DFT results

Q: What does PBEsol give for indium on the cadmium site in defect chalcopyrite CdAl2S4 (1 in 5)?
A: The net μ_spin per cell is 0.926 Bohr magnetons and the largest local spin magnetic moment μ_spin is 0.189 Bohr magnetons.

Q: What does PBEsol give for Co substituting for Si in SiGe (Pmma) (under -1.2% of biaxial strain in the (100) plane ({110} on the underlying cubic axes), 1 in 16) (remark: doubtful)?
A: The net μ_spin per cell is 0.409 Bohr magnetons and the largest local spin magnetic moment μ_spin is 0.152 Bohr magnetons.

Q: What does LDA give for sulfur on the nitrogen site (site 2 of 2) in beta-Si3N4 (1 in 16)?
A: The net μ_spin per cell is 1 Bohr magnetons and the largest local spin magnetic moment μ_spin is 0.360 Bohr magnetons.

Task: estimate the r²SCAN+D3(BJ) result for arsenic on the selenium site (site 8 of 9) in ordered CdS0.1Se0.9 (P1) (1 in 18) (remark: doubtful: the moment doesn't fit the electron count, so bands are partly filled on this k-mesh).
Answer: net μ_spin per cell 0.778 Bohr magnetons and largest local spin magnetic moment μ_spin 0.205 Bohr magnetons

Task: estimate the PBE result for a neutral iridium-on-manganese antisite defect in FeIrMn2 (Fm-3m) (32-atom cell) (remark: doubtful).
Answer: net μ_spin per cell 57.54 Bohr magnetons

Q: What does PBEsol give for aluminum on the silicon site in 2H-SiC (P63mc) (under -0.5% of biaxial strain in the (0001) plane, 12.5% Al) (remark: doubtful)?
A: The net μ_spin per cell is 0.240 Bohr magnetons and the largest local spin magnetic moment μ_spin is 0.033 Bohr magnetons.

Task: estimate the PBE result for arsenic on the tin site (site 3 of 4) in ordered Si0.5Sn0.5 (Pmm2) (25% As) (remark: doubtful).
Answer: net μ_spin per cell 0.163 Bohr magnetons and largest local spin magnetic moment μ_spin 0.044 Bohr magnetons

Task: estimate the SCAN result for a neutral rubidium monovacancy in NaCl-type RbH (32-atom cell).
Answer: net μ_spin per cell 1 Bohr magnetons and largest local spin magnetic moment μ_spin 0.045 Bohr magnetons

Q: What does PBEsol give for a neutral lithium interstitial in Cd5S2SeTe2 (Cm) (30-atom cell) (remark: doubtful: the moment doesn't fit the electron count, so bands are partly filled on this k-mesh)?
A: The net μ_spin per cell is 0.526 Bohr magnetons and the largest local spin magnetic moment μ_spin is 0.026 Bohr magnetons.

Q: What does PBEsol give for tungsten on the tantalum site in ScTaO4 (Cmmm) (under -3% of biaxial strain in the (100) plane ({110} on the underlying tetragonal axes), 1 in 4) (remark: doubtful: the moment doesn't fit the electron count, so bands are partly filled on this k-mesh)?
A: The net μ_spin per cell is 0.664 Bohr magnetons and the largest local spin magnetic moment μ_spin is 0.417 Bohr magnetons.

Q: What does PBE give for Si substituting for P (next to 1 Al and 3 In) in InAlPAs (R3m) (1 in 8) (remark: doubtful)?
A: The net μ_spin per cell is 0.404 Bohr magnetons and the largest local spin magnetic moment μ_spin is 0.041 Bohr magnetons.

Task: estimate the PBE result for Al substituting for Sn in LiNbO3-type ZnSnO3 (R3c) (1 in 8) (remark: doubtful: the moment doesn't fit the electron count, so bands are partly filled on this k-mesh).
Answer: net μ_spin per cell 0.899 Bohr magnetons and largest local spin magnetic moment μ_spin 0.076 Bohr magnetons

Q: What does PBE give for a neutral nitrogen monovacancy (site 3 of 4) in alpha-Ge3N4 (28-atom cell) (remark: doubtful)?
A: The net μ_spin per cell is 0.406 Bohr magnetons and the largest local spin magnetic moment μ_spin is 0.051 Bohr magnetons.

Q: What does LAK give for a neutral barium monovacancy in double perovskite Ba2LuNbO6 (30-atom cell)?
A: The net μ_spin per cell is 2 Bohr magnetons and the largest local spin magnetic moment μ_spin is 0.190 Bohr magnetons.

Q: What does PW91 give for chlorine on the sulfur site (site 2 of 3) in wurtzite-stannite Cu2CdGeS4 (1 in 16)?
A: The net μ_spin per cell is 0.936 Bohr magnetons and the largest local spin magnetic moment μ_spin is 0.248 Bohr magnetons.

Q: What does PBEsol give for a neutral aluminum monovacancy (site 6 of 9) in Al12As9SbP2 (Pm) (24-atom cell) (remark: doubtful)?
A: The net μ_spin per cell is 0.000 Bohr magnetons and the largest local spin magnetic moment μ_spin is 0.000 Bohr magnetons.